DFT results

Compound, Space group, Theory, Mean on-site force constant Φii of Cr [N/m], Mean on-site force constant Φii of O [N/m]
CrO3, P21/c, r2SCAN+rVV10, 943, 302